First-principles data

| Formula | Symmetry | Case | Theory | Remark | Result |
|---|---|---|---|---|---|
| amorphous In-Ga-Zn-O (In:Ga:Zn = 1:1:2) | - | O atom (neighbours Ga at 1.86 Å (which has 4 O), Zn at 1.97 Å (4 O), In at 2.04 Å (5 O); 3.13 Å from the defect) at an O vacancy (charge 0; the missing O was bonded to 1 In and 2 Ga; nearest metals Ga at 1.5 Å, Ga at 1.6 Å, In at 2.3 Å, Zn at 3.1 Å and Ga at 3.4 Å) | LAK ΔSCF on r2SCAN geometries | not checked against measurements; a learned potential made the glass | O 1s XPS binding energy shift vs. the mean over O atoms in the defect-free film 0.09 eV |
| HfO2-on-germanium system with (001) substrate orientation | - | O atom (bonded to 3 Hf at 2.02 to 2.35 Å; 5.9 Å into the amorphous HfO2 from the interface) in a stack | r2SCAN ΔSCF on HSE06 geometries | atoms' shifts narrowly missed their lab check; one small model of the interface | O 1s BE shift (reference: mean peak position inside the amorphous HfO2 film) -0.37 eV |
| InGaZnO4 quenched into the amorphous state at 270 K ps⁻¹ | - | O atom (of a hydroxyl; neighbours Ga at 1.95 Å (which has 4 O), In at 2.29 Å (6 O); H at 0.974 Å; 0.97 Å from the defect) at interstitial H (charge -1; as a hydroxyl; nearest metals Ga at 2.4 Å, In at 2.5 Å, Zn at 2.6 Å, In at 2.7 Å and Zn at 2.7 Å) | r2SCAN ΔSCF | a learned potential made the glass; it may ionize in a larger cell; metals trap two of the electrons, and in HSE06 such forms are almost never as stable as charge +1; includes a lasting rearrangement of the glass; without the cell's charged background, about 0.2 eV higher per unit of positive charge | O 1s XPS binding energy shift vs. the mean over O atoms in the defect-free film 1.47 eV |
| amorphous Al2O3 film on amorphous InGa3Zn2O8 | - | O atom (bonded to 2 Ga at 1.88 to 2.13 Å, 1 Al at 1.94 Å and 1 In at 2.42 Å; 2.8 Å from the defect's centre; 0.2 Å into the amorphous InGa3Zn2O8 from the interface) at an O vacancy with added Cl (charge +1; 0.8 Å into the amorphous InGa3Zn2O8 from the interface) in a stack | HSE06 ΔSCF | atoms' shifts narrowly missed their lab check; one small model of the interface | ΔBE(O 1s) vs. the interior mean of defect-free amorphous InGa3Zn2O8 0.88 eV |
| clean Ru(0001) | - | O atom (in C9H10O3Ru; bonded to C and Ru) of reacted tricarbonyl(2,3-dimethylbutadiene)ruthenium (split into C8H10O2Ru (on Ru) and CO (on Ru)), coverage 0.99 per nm² | r2SCAN ΔSCF on r2SCAN+rVV10 geometries | not checked against measurements; other products may be lower | O 1s binding energy shift vs. C-bonded O in gaseous Ru(dmbd)(CO)3 after adding the work function of the surface without the adsorbate -3.56 eV; initial-state part of the O 1s shift (relative to O bonded to C in gaseous Ru(dmbd)(CO)3, after adding the adsorbate-free surface's work function) -0.38 eV; final-state (screening) part of the O 1s shift (relative to O bonded to C in gaseous Ru(dmbd)(CO)3, after adding the adsorbate-free surface's work function) -3.18 eV |
| amorphous In-Ga-Zn oxide (In:Ga:Zn = 1:3:2) | - | O atom (neighbours Ga at 1.87 Å (which has 4 O), Ga at 1.92 Å (3 O), In at 2.09 Å (5 O); 2.3 Å from the defect) at an O vacancy (charge 0; the missing O was bonded to 1 In, 1 Ga and 1 Zn; nearest metals Ga at 1.4 Å, Zn at 1.6 Å, In at 2.4 Å, Ga at 3.1 Å and In at 3.4 Å) | r2SCAN ΔSCF | not checked against measurements; a learned potential made the glass | O 1s XPS binding energy shift vs. the mean over O atoms in the defect-free film -0.11 eV |
| a-HfO2 between two TiN(001) contacts | - | O atom (bonded to 3 Hf at 2.01 to 2.27 Å; 1.7 Å from the defect's centre; 3.5 Å into the amorphous HfO2 from the electrode's outer plane) at an O vacancy (2.0 Å into the amorphous HfO2 from the electrode's outer plane) in a stack | LAK ΔSCF on r2SCAN geometries | atoms' shifts narrowly missed their lab check; one small model of the interface; the stack has a lower, rebuilt form | O 1s CLS vs. the same atom with the defect absent 0.58 eV |
| clean AlN(10-10) | - | O atom (in ClMoO2; bonded to Mo) of reacted MoO2Cl2 (split into ClMoO2 (on Al and N) and Cl (on Al)), coverage 1.08 per nm² | PBEsol ΔSCF on r2SCAN+rVV10 geometries | not checked against measurements; other products may be lower | O 1s XPS chemical shift referenced to the O atom bonded to Mo in the free MoO2Cl2 molecule -3.09 eV |
| amorphous In-Ga-Zn oxide (In:Ga:Zn = 4:1:1) | - | hydroxyl's O at interstitial H (charge -1; with two electrons trapped on metals) | HSE06 ΔSCF on r2SCAN geometries | a learned potential made the glass; without the cell's charged background, about 0.2 eV higher per unit of positive charge; some sites may ionize in a larger cell; some sites aren't minima in HSE06; some sites include a lasting rearrangement of the glass; most sites are probably less stable than at charge +1 | ΔEB(O 1s) relative to the O average in the defect-free film (mean of 16 sites) 1.07 eV; lowest O 1s core-level shift among 16 sites, relative to the mean O 1s binding energy of the defect-free film 0.40 eV; O 1s chemical shift with respect to the average O 1s binding energy in the defect-free film, highest of 16 sites 2.01 eV; O 1s ⟨ΔEb⟩ over the 3 sites with bonds to 2 In (zero at the mean O binding energy of the film without defects) 1.13 eV; O 1s core-level shift (CLS) from the mean O 1s binding energy of the defect-free film, averaged over the 3 sites with 2 In and 1 Zn nearest neighbours 0.61 eV; O 1s ⟨ΔEb⟩ over the 4 sites with bonds to 3 In (zero at the mean O binding energy of the film without defects) 1.25 eV |
| quartz (silica) | P3221, trigonal | complex of a C atom occupying a Si lattice site and a Li interstitial defect (C_Si–Li_i), charge +1, atom: O with 1 C at 1.43 Å, 1 Si at 1.68 Å and 1 Li at 1.95 Å, 1.4 Å from the defect | r2SCAN ΔSCF | such values missed their lab check | O 1s BE shift vs. pristine crystal 1.65 eV; initial-state contribution to the O 1s core-level shift relative to the perfect crystal 1.89 eV; final-state relaxation contribution to the O 1s BE shift from the perfect-lattice value -0.24 eV |
| β-gallium(III) oxide | - | complex of a Ge atom occupying a Ga lattice site and a N atom occupying an O lattice site (GeGa–NO), charge 0, on the Ga site with 4 O at 1.84 to 1.87 Å and the O site with 4 Ga at 1.87 to 2.07 Å, atom: O with 1 Ge at 1.80 Å and 2 Ga at 1.88 to 1.99 Å, 1.8 Å from the defect | HSE06 ΔSCF on r2SCAN geometries | such values missed their lab check | ΔEB(O 1s) relative to the same site in the perfect lattice 0.55 eV; O 1s BE shift referenced to the mean over O sites in the pristine host 0.68 eV |
| amorphous In-Ga-Zn-O (In:Ga:Zn = 3:1:2) | - | O atom (of a hydroxyl; neighbours Zn at 1.97 Å (which has 3 O), In at 2.15 Å (6 O), In at 2.35 Å (5 O); H at 1.024 Å; 1.02 Å from the defect) at an O vacancy holding two H (charge +2; as one H on metal and a hydroxyl; the missing O was bonded to 1 In, 1 Ga and 2 Zn; nearest metals Zn at 1.7 Å, Ga at 2.0 Å, Zn at 2.1 Å, In at 3.0 Å and Ga at 3.4 Å) | r2SCAN ΔSCF | a learned potential made the glass; includes a lasting rearrangement of the glass; without the cell's charged background, about 0.2 eV higher per unit of positive charge | O 1s XPS binding energy shift vs. the mean over O atoms in the defect-free film 1.20 eV |
| amorphous In-Ga-Zn-O (In:Ga:Zn = 2:3:1) | - | O atom (neighbours Ga at 1.87 Å (which has 4 O), In at 2.15 Å (5 O), In at 2.18 Å (6 O); 2.6 Å from the defect) at an O vacancy (charge +2; the missing O was bonded to 1 In and 2 Ga; nearest metals Ga at 2.2 Å, In at 2.3 Å, Ga at 2.4 Å, Ga at 3.4 Å and Zn at 3.5 Å) | r2SCAN ΔSCF | not checked against measurements; a learned potential made the glass; without the cell's charged background, about 0.2 eV higher per unit of positive charge | O 1s XPS binding energy shift vs. the mean over O atoms in the defect-free film 0.03 eV |
| a-GaZnO (Ga:Zn = 1:5) | - | O atom (neighbours Ga at 1.84 Å (which has 4 O), Zn at 1.90 Å (3 O), Zn at 1.93 Å (4 O); 2.49 Å from the defect) at an O vacancy holding one H (charge +1; as H on metal; the missing O was bonded to 1 Ga and 3 Zn; nearest metals Zn at 1.5 Å, Zn at 2.1 Å, Zn at 2.1 Å, Ga at 2.4 Å and Zn at 3.4 Å) | r2SCAN ΔSCF | not checked against measurements; a learned potential made the glass; without the cell's charged background, about 0.2 eV higher per unit of positive charge | O 1s XPS binding energy shift vs. the mean over O atoms in the defect-free film 0.12 eV |
| a-InGaO (In:Ga = 1:1) | - | O atom (neighbours Ga at 1.84 Å (which has 5 O), In at 2.10 Å (5 O), In at 2.14 Å (6 O)), defect-free, quenched sample 2 | HSE06 ΔSCF on r2SCAN geometries | not checked against measurements; a learned potential made the glass | O 1s XPS binding energy shift vs. the mean over O atoms in the defect-free film 0.11 eV |
| sandwich of non-crystalline ZrO2 between TiN(001) slabs (oxygen content raised by 5.2 atoms per nm²) | - | added O atom (bonded to 2 Ti at 1.86 to 2.08 Å and 1 Zr at 1.99 Å; 1.7 Å into the amorphous ZrO2 from the electrode's outer plane) at interstitial O (1.7 Å into the amorphous ZrO2 from the electrode's outer plane) in a stack | PBEsol ΔSCF on r2SCAN geometries | atoms' shifts narrowly missed their lab check; one small model of the interface; includes a wider rearrangement of the stack; atoms move off their sites; the shift's zero is unsure by a few tenths of an eV | O 1s XPS chemical shift from the mean binding energy 3–5.5 Å from the metal electrode in defect-free amorphous ZrO2 -0.37 eV; O 1s binding-energy shift excluding final-state screening, referenced to the average 3 to 5.5 Å from the metal in amorphous ZrO2 without the defect 0.08 eV; final-state binding-energy shift ΔE_final of O 1s w.r.t. the site average in pristine a-ZrO2 at a distance of 3 to 5.5 Å from the metal -0.45 eV |
| a-GaZnO (Ga:Zn = 5:1) | - | O atom (of a hydroxyl; neighbours Ga at 1.96 Å (which has 5 O), Ga at 1.98 Å (5 O); H at 0.969 Å; 0.97 Å from the defect) at interstitial H (charge -1; as a hydroxyl; nearest metals Ga at 2.3 Å, Ga at 2.4 Å, Ga at 2.4 Å, Ga at 2.9 Å and Ga at 3.0 Å) | r2SCAN ΔSCF | a learned potential made the glass; metals trap two of the electrons, and in HSE06 such forms are almost never as stable as charge +1; without the cell's charged background, about 0.2 eV higher per unit of positive charge | O 1s XPS binding energy shift vs. the mean over O atoms in the defect-free film 0.40 eV |
| monoclinic HfO2(001) film on an amorphous SiO2 substrate | - | O atom (bonded to 3 Hf at 2.02 to 2.09 Å; 2.9 Å from the defect's centre; 3.2 Å into the monoclinic HfO2 from the interface) at an O vacancy with added 2 H (charge -2; 1.2 Å into the monoclinic HfO2 from the interface) in a stack | HSE06 ΔSCF | atoms' shifts narrowly missed their lab check; one small model of the interface | EB(O 1s) − mean EB(O 1s, interior of defect-free monoclinic HfO2) -0.51 eV |
| HfO2/SiO2/Si(110) | - | O atom (bonded to 1 Si at 1.62 Å and 2 Hf at 2.14 to 2.17 Å; 0.5 Å into the amorphous HfO2 from the SiO2/HfO2 interface nearest the channel's upper face) in a stack | HSE06 ΔSCF | atoms' shifts narrowly missed their lab check; one small model of the interface; includes this model's interface dipole | ΔBE(O 1s) vs. the interior mean of the a-SiO2 on the channel's top surface -0.49 eV |
| hydroxylated monoclinic HfO2(-111), with 2.3 terminal OH and 2.3 bridging OH per nm² | - | O atom (bonded to C, and to Hf of the surface) of intact adsorbed butanal, coverage 0.76 per nm² | r2SCAN ΔSCF on r2SCAN+rVV10 geometries | not checked against measurements; a bond of the surface opens | core-level O 1s binding-energy shift (relative to O bonded to C in gaseous butanal) -2.55 eV; initial-state part of the O 1s shift (relative to O bonded to C in gaseous butanal) -0.56 eV; final-state (screening) part of the O 1s shift (relative to O bonded to C in gaseous butanal) -1.99 eV |
| (100) surface of Si0.5Ge0.5 with each dimer capped by OH at silicon and H at germanium, the groups alternating sides along the row | - | O atom (in CO2; bonded to C, and to Si of the surface) of reacted CO2 (inserted into a surface Ge-Si bond), coverage 0.82 per nm² | HSE06 ΔSCF on r2SCAN+rVV10 geometries | not checked against measurements; one random arrangement of the alloy; other products may be lower | O 1s XPS chemical shift referenced to the O atom bonded to C in the free CO2 molecule -4.82 eV |
| clean NiAl(110) | - | O atom (in C5CrO5; bonded to C; one of 4 alike) of reacted Cr(CO)6 (split into C5CrO5 (on Al and Ni) and CO (on Ni)), coverage 1.08 per nm² | r2SCAN ΔSCF on r2SCAN+rVV10 geometries | not checked against measurements; other products may be lower | O 1s core-level shift (CLS) from O bound to C in gas-phase Cr(CO)6 after conversion to the vacuum scale by adding the adsorbate-free surface's work function -3.16 eV; initial-state contribution to the O 1s core-level shift relative to O bonded to C in gas-phase Cr(CO)6, with the work function of the adsorbate-free surface added -0.71 eV; O 1s BE shift due to final-state effects, referenced to O bound to C in Cr(CO)6 vapor (WF of the adsorbate-free surface added to the BE) -2.45 eV |
| amorphous In-Ga-Zn oxide (In:Ga:Zn = 3:1:1) | - | O atom (of a hydroxyl; neighbours In at 2.28 Å (which has 6 O), In at 2.30 Å (6 O), In at 2.31 Å (6 O); H at 0.977 Å; 0.98 Å from the defect) at interstitial H (charge +1; as a hydroxyl; nearest metals In at 2.6 Å, Zn at 2.7 Å, In at 2.7 Å, Ga at 2.7 Å and In at 2.8 Å) | r2SCAN ΔSCF | a learned potential made the glass; without the cell's charged background, about 0.2 eV higher per unit of positive charge | O 1s XPS binding energy shift vs. the mean over O atoms in the defect-free film 2.00 eV |
| amorphous HfO2 film on amorphous InGa3Zn2O8 | - | O atom (bonded to 1 Zn at 1.99 Å and 2 Hf at 1.99 to 2.14 Å; at the interface) in a stack | r2SCAN ΔSCF on HSE06 geometries | atoms' shifts narrowly missed their lab check; one small model of the interface | O 1s BE shift (reference: mean peak position inside the amorphous InGa3Zn2O8 film) -0.82 eV |